V_Ge-v_Si in zinc-blende Si0.5Ge0.5 (an ordered alloy, charge -2, spin 1, about Cs symmetry, nucleus: Ge with 3 Si at 2.41 to 2.42 Å, with the most spin, mean of 2 alike) was studied in HSE (remark: the isotropic part lacks core polarization), where its ⁷³Ge A-tensor principal component with the smallest absolute value equals -95.8 MHz, its principal HFCC A(⁷³Ge), intermediate in magnitude equals -96.1 MHz and its ⁷³Ge principal hyperfine coupling constant (largest in magnitude) equals -117 MHz.